DFT (r2SCAN) gives orthorhombic HfNiPd (space group Amm2) an orbital-resolved DOS at EF for Hf 5d (eV⁻¹ per Hf atom) of 0.61, an orbital-resolved DOS at EF for Ni 3d (eV⁻¹ per Ni atom) of 0.28 and an orbital-resolved DOS at EF for Pd 4d (eV⁻¹ per Pd atom) of 0.13.